Simulation summary

We ran RPBE//rev-vdW-DF2 on the reaction CH2C(O)CHC(CH2)O* + O* → CH2C(O)CHC(CH)O* + OH* on Rh(111) (remark: not checked against measurements) and found that its ΔE_rxn (species adsorbed separately) is 0.68 eV.

We ran optB88-vdW//r²SCAN+rVV10 on the reaction C4H12NOSi* + H* → C4H13NOSi at a full inhibitor layer of bis(dimethylamino)dimethylsilane (bound by SiMe2(NMe2)2 + H* → SiC4H12N* + C2H7N; 2.0 per nm²) on OH- and NH-terminated β-Si3N4(0001) (6.0 OH/nm², 6.0 NH/nm²) (1.50 nm² supercell) (remark: r2SCAN+rVV10 missed its lab check on layers' densities and losses; the product isn't quite the equation's; the slab has a lower form) and found that its ΔE_rxn (separated products) is 4.48 eV.

When the reaction [C2H3O2]* + HfCpCl3 → Cl* + [C2H3O2]Hf(C5H5)Cl2 (HfCpCl3 = trichloro(cyclopentadienyl)hafnium) at a full inhibitor layer of acetic acid (bound by AcOH + OH* → C2H3O2* + H2O; 3.4 per nm²) on amorphous SiO2 with 4.1 OH/nm² (1.45 nm² supercell) is calculated with HSE06-D3(BJ)//r²SCAN+rVV10 (remark: not checked against measurements; one patch of a glass that a learned potential made; the slab has a lower form), the adsorbed-product state energy with respect to the isolated reactants is -0.85 eV and the ΔE_rxn (separated reactants → separated products) is 0.30 eV.

When the reaction Pt(CH3C(O)CHC(CH2)O)* → Pt* + CH3C(O)CHC(CH2)O* on Si-terminated PtSi(011) (axes b < a < c) is calculated with optB88-vdW//rev-vdW-DF2 (remark: this method puts whole depositions too far uphill), the ΔE_rxn (species adsorbed separately) is -0.16 eV.

When oxygen-assisted abstraction N2H4* + O* → NH2NH* + OH* on Mo(110) precovered with 10.7 O per nm² (surface cell area 1.12 nm²) is calculated with optB88-vdW//rev-vdW-DF2 (remark: not checked against measurements; the layer has a lower arrangement that the search missed), the ΔE_rxn (species adsorbed separately) is -0.25 eV.

We ran optB88-vdW//rev-vdW-DF2 on the reaction chain-C6* → CCCC* + C2* on Al/Rh-terminated RhAl(110) (chain-C6: a chain of bare carbon atoms) (remark: not checked against measurements) and found that its ΔE_rxn (species adsorbed separately) is 0.40 eV.

We ran rev-vdW-DF2 on r²SCAN+rVV10 geometries on the reaction Si-Si + H2 → Si-H + H-Si of one molecule with one Si-Si bond in hydrogenated amorphous silicon carbide (SiC:H) with 42% H (modelled as Si40C44H60) (at one 2.28 Å bond picked as typical, with the attacked Si bonded to 2 C and 2 Si, and the leaving Si to 3 C and 1 Si at angles of 103°, 112° and 117° to the bond) (remark: the same calculation in r2SCAN+rVV10 missed its lab check on reaction energies; the glass is a bond-switching model) and found that its product-state energy with the free molecule plus empty glass as the zero of energy (negative = more stable) is 1.02 eV.

We ran rev-vdW-DF2 on the reaction CH2C(C)OH* → CHC(C)OH* + H* on Ir(211) (remark: not checked against measurements) and found that its ΔE_rxn (species adsorbed separately) is -0.85 eV.

When the reaction MoOF4 → MoF4* + O* on clean (100)-oriented TiN surface (1.16 nm² supercell) is calculated with rev-vdW-DF2//r²SCAN+rVV10 (remark: not checked against measurements), the adsorbed-product state energy with respect to the isolated reactants is -3.20 eV.

We ran RPBE//rev-vdW-DF2 on CH2CNCH2(ads) → CH2CNCH(ads) + H(ads) on Al-terminated RuAl(100) (remark: not checked against measurements) and found that its ΔE_rxn (species adsorbed separately) is 0.80 eV.

When the reaction Mo(OH)* → MoO* + H* on Mo/Si-terminated tetragonal MoSi2(110) is calculated with RPBE//rev-vdW-DF2 (remark: this method puts whole depositions too far uphill), the ΔE_rxn (species adsorbed separately) is 0.33 eV.

When the ligand transfer F* + BCl3 → Cl* + BFCl2, which hands Cl to a top Hf atom (originally bonded to 5 F and 3 O) on fluorinated monoclinic HfO2(-111), with 18.3 F per nm² (1.31 nm² cell) is calculated with r²SCAN+rVV10 (remark: not checked against measurements; a surface atom is also pulled from its site; the product has a lower form; the starting site has a lower form; the surface is metastable, as it has a lower form), the ΔE_rxn (separated reactants → separated products) is 0.56 eV and the energy to desorb the gaseous product is 0.65 eV.

When the dissociation of adsorbed CHCHCHCCH into adsorbed CHCHCH and CHC on the Si-terminated NiSi2(111) surface is calculated with r²SCAN+rVV10//rev-vdW-DF2 (remark: not checked against measurements), the ΔE_rxn (species adsorbed separately) is 0.73 eV.

We ran rev-vdW-DF2 on r²SCAN+rVV10 geometries on the reaction Si-O + HCl → Si-Cl + H-O of one molecule with one Si-O bond in FSG (SiOF) with 7 at.% F (modeled as Si36F8O68) (single typical site: bond length 1.6 Å, Si under attack with 3 O and 1 F neighbors, departing O with 2 Si neighbors and a bond angle of 136°) (remark: the same calculation in r2SCAN+rVV10 missed its lab check on reaction energies; the glass is a bond-switching model) and found that its product-state energy with the free molecule plus empty glass as the zero of energy (negative = more stable) is 0.67 eV.

When the reaction EtOH → OEt* + H* (by O-H scission; EtOH = ethanol) on bare Ru(0001) (1.01 nm² cell) is calculated with r²SCAN+rVV10 (remark: not checked against measurements), the adsorbed-product state energy with respect to the isolated reactants is -1.74 eV.

When the reaction Si2H6(g) → SiH3* + SiH3* (dissociative adsorption) at two neighbouring atoms of a step's edge (bare C and bare C) on otherwise hydrogen-terminated 4H-SiC(0001) surface with steps one bilayer high (2.62 nm² surface cell) is calculated with HSE06-D3(BJ)//r²SCAN+rVV10 (remark: not checked against measurements), the energy change on going from the separated reactants to the product is -4.02 eV.

We ran optB88-vdW//rev-vdW-DF2 on CH2NH(ads) → CHNH(ads) + H(ads) on NiSi(111) with mixed Ni/Si termination (remark: not checked against measurements) and found that its ΔE_rxn (species adsorbed separately) is 0.11 eV.

When SiH2F(ads) → SiH2(ads) + F(ads) on Si-terminated NbSi2(10-12) is calculated with optB88-vdW//rev-vdW-DF2 (remark: not checked against measurements), the ΔE_rxn (species adsorbed separately) is 0.00 eV.

We ran r²SCAN+rVV10//rev-vdW-DF2 on CH2CH(ads) → C2H2(ads) + H(ads) on Al-terminated Al3Ta(110) (remark: not checked against measurements) and found that its ΔE_rxn (species adsorbed separately) is 0.63 eV.

When the etch step (*Ge)2(*GeCl)SiCl → the surface without it + SiCl2(g) (SiCl2 leaving, with its neighbour's Cl) on Cl-terminated Si0.5Ge0.5(100)-(2×1) with one Cl per dimer atom (at the Si that starts bonded to Cl at 2.04, Ge at 2.38, Ge at 2.39 and Ge at 2.46 Å, whose 2.39 Å bond breaks, whose 2.38 Å bond breaks, whose 2.46 Å bond breaks, 1.22 nm² cell) is calculated with HSE06-D3(BJ)//r²SCAN+rVV10 (remark: not checked against measurements; for the first to leave a perfect terrace; one random arrangement of the alloy), the reaction energy (to the adsorbed products, before desorption) is 3.52 eV.

We ran rev-vdW-DF2 on r²SCAN+rVV10 geometries on the reaction Si-O + HF → Si-F + H-O of one molecule with one Si-O bond in borosilicate glass with four B to 15 Si (modelled as Si30B8O72) (at one 1.61 Å bond picked as typical, with the attacked Si bonded to 4 O, and the leaving O to 2 Si at an angle of 148° to the bond) (remark: the same calculation in r2SCAN+rVV10 missed its lab check on reaction energies; the glass is a bond-switching model) and found that its product-state energy with the free molecule plus empty glass as the zero of energy (negative = more stable) is 0.28 eV.

We ran r²SCAN+rVV10//rev-vdW-DF2 on the reaction SiHF3* → SiHF2* + F* on W(110) (remark: not checked against measurements) and found that its ΔE_rxn (species adsorbed separately) is -1.49 eV.

When the reaction CH* → C* + H* on Mo/N-terminated β-Mo2N(001) is calculated with rev-vdW-DF2 (remark: not checked against measurements), the ΔE_rxn (species adsorbed separately) is -0.25 eV.

When CH3CC(a) → CH3C(a) + C(a) on TiAl(110) (γ phase, Al-terminated) is calculated with r²SCAN+rVV10//rev-vdW-DF2 (remark: not checked against measurements; the slab's lower magnetic state isn't used), the ΔE_rxn (species adsorbed separately) is 0.01 eV.

When the reaction BCl3 → BCl2* + Cl* on amorphous Al2O3 with 7.2 OH/nm² (1.11 nm² supercell) is calculated with HSE06-D3(BJ)//r²SCAN+rVV10 (remark: not checked against measurements; one patch of a glass that a learned potential made; other bonds change too; the slab has a lower form), the adsorbed-product state energy with respect to the isolated reactants is -1.64 eV.

When the bond scission of adsorbed SiCl(CH3)3 that gives Si(CH3)3* and Cl* on copper (111) is calculated with rev-vdW-DF2 (remark: not checked against measurements), the ΔE_rxn (species adsorbed separately) is -0.13 eV.

We ran rev-vdW-DF2 on the reaction Al(iPr-amd)(CH3)* → Al(iPr-amd)* + CH3* on Al/Co-terminated CoAl(110) (iPr-amd: N,N'-diisopropylacetamidinate) (remark: this method puts whole depositions too far uphill) and found that its ΔE_rxn (species adsorbed separately) is -0.49 eV.

We ran RPBE//rev-vdW-DF2 on the dissociation of adsorbed CH3OH to adsorbed CH3 and OH on N-terminated ε-TaN(10-11) (remark: not checked against measurements) and found that its ΔE_rxn (species adsorbed separately) is -2.01 eV.

We ran optB88-vdW//rev-vdW-DF2 on the surface reaction AlI2* + NiCl2* ⟶ AlClI2* + NiCl* on the Al/Ni-terminated NiAl(110) slab (remark: this method puts whole depositions too far uphill; a pose with a barely broken bond is lower) and found that its ΔE_rxn (species adsorbed separately) is -0.16 eV.

When the etch step Br2(g) → 2 Br (each on 1 Ge) (Br2 breaking its Br-Br bond) on bare Ge(100), with buckled dimers (p(2×2)) (1.28 nm² cell) is calculated with r²SCAN+rVV10 (remark: not checked against measurements), the E_rxn (product minus isolated reactants) is -3.85 eV.

We ran rev-vdW-DF2 on the reaction Al(CH3)3Cl* → Al(CH3)3* + Cl* on Al/Ir-terminated IrAl(110) (remark: this method puts whole depositions too far uphill; a bond is so stretched that an adsorbate may be little more than its pieces) and found that its ΔE_rxn (species adsorbed separately) is -0.49 eV.